{"compound": "InGa2N3", "space_group": "I-4m2", "system": "-1% biaxial strain in the (001) plane", "method": "CHGNet 0.3.0 (machine-learned potential)", "lowest Γ-point phonon frequency excluding acoustic modes (imaginary reported as negative) [1/cm]": 102.3}
{"compound": "hexagonal Li₂Ni₃NbO₈", "space_group": "P6₃mc", "method": "PBE+U", "volume [Å^3/atom]": 10.3}
{"compound": "cubic ordered Ga₀.₂₅Al₀.₇₅N", "space_group": "P4̄3m", "system": "under biaxial strain of +0.8% in the (001) plane", "method": "PET-OMat-S (machine-learned potential)", "energy difference ΔE with respect to the unstrained lattice [meV atom⁻¹]": 1.253, "mean in-plane stress (negative in compression) [GPa]": 2.243}
{"compound": "tetragonal LaScAl₂O₆", "space_group": "P4/mmm", "method": "GGA-PBE", "calculated smallest valence-to-conduction band gap at the same k-point [eV]": 2.465}